First-principles data

| compound | system | method | remark | result |
|---|---|---|---|---|
| CCHCHCCHCC adsorbed on Ru(10-15) | - | rev-vdW-DF2 | - | shortest bond from adsorbate C to surface Ru 1.98 Å; longest C-C bond length within the adsorbate 1.45 Å |
| interstitial H in non-crystalline Ga-Zn oxide of metal ratio Ga:Zn = 1:1 | charge: -1, H–Ga bond: 1.63 Å, H–Zn bond: 2.19 Å, nearest O to H: 2.50 Å | r²SCAN | a learned potential made the glass; this method's wavenumbers just missed their lab check | highest harmonic wavenumber of H 1616 cm-1; Bader charge of H -0.47 e |